DFT results

hybrid DFT (HSE06) predicts that a sulfur-for-arsenic substitution in cubic BAs (charge +1) has a distance from S to B (the 4 nearest B) of 2.02 Å and a stretching force constant between S and B (the 4 nearest B) of 3.7 eV/Å².
r²SCAN ΔSCF on r²SCAN+rVV10 geometries predicts that a C atom (in C4H10Al; bonded to 3 H and C; 3.3 Å above the adsorbate-free surface's top heavy atom) of reacted AlEt3 (split into C4H10Al (on Mo) and C2H5 (on Mo)) on bare Mo(110) (coverage 0.89 per nm²) (remark: not checked against measurements; other products may be lower) has a core-level C 1s binding-energy shift (relative to C bonded to 3 H and C in gaseous AlEt3, after adding the adsorbate-free surface's work function) of -1.11 eV, an initial-state part of the C 1s shift (relative to C bonded to 3 H and C in gaseous AlEt3, after adding the adsorbate-free surface's work function) of 1.27 eV and a final-state (screening) part of the C 1s shift (relative to C bonded to 3 H and C in gaseous AlEt3, after adding the adsorbate-free surface's work function) of -2.38 eV.
ωB97M-V//ωB97X-D3(BJ) predicts that gaseous RhCp(PMe3) (name: (cyclopentadienyl)(trimethylphosphine)rhodium) (remark: a ground state's spin is unsure) has a Rh 4d share of the orbital emptied by vertical ionization of 40 %, a C 2p share of the orbital emptied by vertical ionization of 30 %, a Rh 5s share of the orbital emptied by vertical ionization of 17 %, a P 3p share of the orbital emptied by vertical ionization of 6 % and a root-mean-square radius of the orbital emptied by vertical ionization of 1.9 Å.
r²SCAN-D4//ωB97X-D3(BJ) predicts that gaseous Sn(SiH3)4 (name: tetrakis(silyl)tin) (remark: not checked against measurements) has a vertical ionization energy of 8.95 eV, an adiabatic ionization energy of 8.26 eV, an adiabatic electron affinity of 0.73 eV and an anion vertical detachment energy of 1.84 eV.
ωB97M-V//ωB97X-D3(BJ) gives loss of OH⁺ from gaseous Sn(OH)4⁺ to leave neutral Sn(OH)3 (remark: not checked against measurements) a dissociation energy at 0 K of 6.07 eV.
r²SCAN-D4/SMD//B3LYP-D4 gives splitting of Si(CH3)(OH)2–OSiH3 (a cluster mimicking low-k organosilica) at the Si–O bond by HF and H3O⁺ acting together in water (3 further explicit waters, etchant at 1 mol/L, its parts already together, associative path) (remark: this method missed its lab check; the change with temperature is unreliable) a log10 of the Eyring rate per bond in s⁻¹ (80 °C, 1 mol/L of preassociated etchant) of 2.3.
DFT (r2SCAN) predicts that a Zn atom (bonded to 5 O; 2.36 Å from the defect) at an O vacancy holding one H (charge +1; as H on metal; the missing O was bonded to 1 In, 1 Ga and 1 Zn; nearest metals In at 1.7 Å, Ga at 2.1 Å, Zn at 2.2 Å, Zn at 2.8 Å and Ga at 3.0 Å) in a-InGaZnO4 model prepared by cooling at 3 K/ps (remark: not checked against measurements; a learned potential made the glass; without the cell's charged background, about 0.2 eV higher per unit of positive charge; with the core hole its sign may differ) has an initial-state Zn 1s binding-energy shift (relative to its element's mean in the defect-free film) of 0.22 eV and an initial-state Zn 1s binding-energy shift (relative to the same atom without the defect) of 0.04 eV.
ωB97X-D3(BJ) gives the gas-phase reaction CH3CH2OH + cyclo[OSiH2OSiH2OSiH2] → CH3CH2OSiH2OSiH2OSiH2OH (second reactant: a molecular model of a siloxane ring of three Si; surface modeled: silica) an activation entropy at 298 K and 1 bar (from separated reactants, singlet path) of -163.4 J/(mol K) and a zero-point contribution to the activation enthalpy (from separated reactants, singlet path) of -3.5 kJ/mol.
r²SCAN+rVV10 gives H2 adsorbed on Si0.5Ge0.5(100), with OH on each dimer's Si and H on its Ge, on alternate sides of the row (coverage 0.82 per nm², intact) (remark: not checked against measurements; one random arrangement of the alloy) an adsorption energy (negative if bound) of -0.07 eV.
ωB97M-V//r²SCAN+rVV10 with a CCSD(T) cluster correction gives the reaction O-SiH3* + NH3 → O-SiH2(NH2)* + H2 (co-reactant's ligand exchange; following O-H* + SiH3(NiPr2) → O-SiH3* + HNiPr2; the grafted Si is bonded to one O of the surface) on α-cristobalite SiO2(101) with 4.9 Q3 silanols (single Si-OH) per nm² (1.63 nm² cell) (remark: not checked against measurements) an adsorption energy before reaction (negative if bound) of -0.65 eV, a reaction energy (from the separated reactants to the separated products) of -0.86 eV, a reaction energy (from the separated reactants to the adsorbed products, before desorption) of -0.93 eV and a desorption energy of the gaseous product of 0.07 eV.
DFT (PBEsol) gives a phosphorus interstitial in cubic AlAs (in the lowest form on its migration path) (remark: a rival form or path lies close; not checked against measurements) a lowest principal value of the elastic dipole (positive if it expands the crystal) (charge +1, Fermi level at the valence band top) of 4.1 eV, a middle principal value of the elastic dipole (positive if it expands the crystal) (charge +1, Fermi level at the valence band top) of 7.3 eV and a highest principal value of the elastic dipole (positive if it expands the crystal) (charge +1, Fermi level at the valence band top) of 15.2 eV.
HSE06-D3//r²SCAN+rVV10 gives the Si2Cl6/β-Si3N4(0001) adsorption system with site densities of 6.0 per nm² for NH2 and 6.0 per nm² for NH (coverage 0.67 per nm², intact) (remark: not checked against measurements) an adsorption energy (negative if bound) of -1.05 eV.